Calculated properties

amorphous Ge44Ga20Se36 / r²SCAN (remark: a learned potential made the glass) / static dielectric constant ε_0 18.5
glassy Ca₅₀W₂₈Zr₂₂ / r²SCAN (remark: a learned potential made the glass) / gravimetric density 4.965 g/cm^3 / average atomic coordination 12.2 / bond length (mean) 3.455 angstrom / formation energy 0.326 eV/atom
glassy Ti₃₇Zr₃₃Ta₁₇Si₁₃ / r²SCAN (remark: a learned potential made the glass) / gravimetric density 7.208 g/cm^3 / average atomic coordination 12.0 / bond length (mean) 2.993 angstrom / formation energy -0.105 eV/atom
amorphous Zn65Ga19Sn16 oxide / r²SCAN (remark: a learned potential made the glass) / static dielectric constant ε_0 12.7
Si₇₂C₈H₂₀ glass (at.%, density 2.381 g/cm³) / r2SCAN+rVV10 (remark: a learned potential made the glass) / E-modulus 111 GPa / average atomic coordination 4.03 / bond length (mean) 2.279 angstrom / formation energy 0.222 eV/atom / pressure 4.9 GPa
amorphous La88Al12 oxide / r²SCAN (remark: a learned potential made the glass) / static dielectric constant ε_0 24.4
As₄₀Te₂₉Se₃₁ glass / r2SCAN+rVV10 (remark: a learned potential made the glass) / gravimetric density 4.944 g/cm^3 / E-modulus 17.2 GPa / average atomic coordination 2.42 / bond length (mean) 2.541 angstrom / formation energy 0.0443 eV/atom
amorphous Ge14Se58S14Te14 / r2SCAN+rVV10 (remark: a learned potential made the glass) / gravimetric density 4.180 g/cm^3 / E-modulus 13.2 GPa / average atomic coordination 2.30 / bond length (mean) 2.390 angstrom / formation energy -0.0432 eV/atom
Ge₄₅As₈Se₂₈S₁₉ glass / r²SCAN (remark: a learned potential made the glass) / static dielectric constant ε_0 16.3
Si₀.₈Ca₀.₂O₀.₆₈₆N₀.₇₄₃ glass / r²SCAN (remark: a learned potential made the glass) / static dielectric constant ε_0 8.86
(SnO₂)₀.₅₀₃(In₂O₃)₀.₁₆₂(ZnO)₀.₂₉₉(Ga₂O₃)₀.₀₃₆ glass / r2SCAN with HSE06's shift (remark: a learned potential made the glass) / index of refraction at 633 nm 2.079
(ZrO₂)₀.₃₅(HfO₂)₀.₃₁₆(Ta₂O₅)₀.₁₃(TiO₂)₀.₂₀₃ glass / r2SCAN+rVV10 (remark: a learned potential made the glass) / gravimetric density 6.894 g/cm^3 / E-modulus 118 GPa / average coordination number of the cations 6.18 / bond length (mean) 2.061 angstrom / formation energy -3.45 eV/atom
amorphous Al55Si30La15 oxynitride with 26% N / r2SCAN with HSE06's shift (remark: a learned potential made the glass) / index of refraction at 633 nm 1.819
Si₆₃H₃₇ glass (at.%, density 2.088 g/cm³) / r2SCAN with HSE06's shift (remark: a learned potential made the glass; this method failed a lab check: refractive index) / index of refraction at 633 nm 3.445
Si₀.₅₆Mg₀.₄₄O₀.₆₅₄N₀.₆₀₄ glass / r²SCAN (remark: a learned potential made the glass) / static dielectric constant ε_0 8.89
Si₁₀As₃₂Te₅₈ glass / r2SCAN with HSE06's shift (remark: a learned potential made the glass; this method failed a lab check: Tauc gap, between like materials) / calculated optical band gap (Tauc) 0.886 eV